{"formula": "monoclinic InScN2", "sg": "C2/m", "xc": "DFT (PBEsol)", "hole eff. mass (directional harmonic avg.) [m₀]": 0.728, "G_Hill [GPa]": 113.2, "polycrystalline Young's modulus (Hill) [GPa]": 284.6}
{"formula": "tetragonal MoWGeSi3", "sg": "P4mm", "case": "(110)-oriented surface, 6.8-Å-thick slab", "xc": "DFT (PBEsol)", "WF [eV]": 4.38}
{"formula": "δ-MoN", "sg": "P63mc", "case": "neutral N vacancy (site 2 of 2), 32-atom cell", "xc": "DFT (PBE)", "DOS near E_F (about ±0.4 eV) [states/eV per atom]": 0.446}
{"formula": "rock-salt BaTe", "case": "(110)-oriented surface, 17.5-Å-thick slab", "xc": "DFT (PBEsol)", "CBM depth below vacuum [eV]": 2.72, "experiment": "BaTe (cubic, Fm-3m): electron affinity = 1.43 eV (298 K)"}
{"formula": "rhombohedral Al2PAs", "sg": "R3m", "case": "neutral interstitial As (As_i), supercell size: 28 atoms, reference: pure elements", "xc": "SevenNet-0 (machine-learned potential)", "defect formation enthalpy ΔH_f [eV]": 2.56}
{"formula": "Janus PtSSe", "sg": "P3m1", "case": "2D form, thickness of 3 layers", "xc": "rev-vdW-DF2", "remark": "doubtful", "WF [eV]": 5.79}
{"formula": "tetragonal SnSi4Ge5", "sg": "I-4", "case": "neutral Ge vacancy (V_Ge) (next to 4 Si), supercell size: 40 atoms, reference: pure elements", "xc": "DFT (LDA)", "remark": "doubtful: it includes the strain energy of another functional's geometry", "defect formation enthalpy ΔH_f [eV]": 3.69}
{"formula": "rhombohedral B2NP", "sg": "R3m", "case": "(11-20)-oriented surface, 10.1-Å-thick slab", "xc": "DFT (r2SCAN)", "E_vac − E_VBM [eV]": 4.79}
{"formula": "rhombohedral PdFe", "sg": "R-3m", "case": "(10-10)-oriented surface, 5.4-Å-thick slab", "xc": "DFT (PBEsol)", "WF [eV]": 4.59}
{"formula": "1T-PtSe2", "sg": "P-3m1", "case": "sheet, 1 layer", "xc": "DFT (LDA)", "CBM depth below vacuum [eV]": 4.63}
{"formula": "TaNbC2", "sg": "P-6m2", "case": "(11-20) surface, 7.4 Å film", "xc": "DFT (r2SCAN)", "DOS near E_F (about ±0.2 eV) [states/eV per atom]": 0.473}
{"formula": "trigonal Ga3InSeS3", "sg": "P3m1", "case": "neutral interstitial Cu (Cu_i), supercell size: 32 atoms", "xc": "PBE+D3(BJ)", "maximum atomic displacement in the host lattice [Å]": 0.272}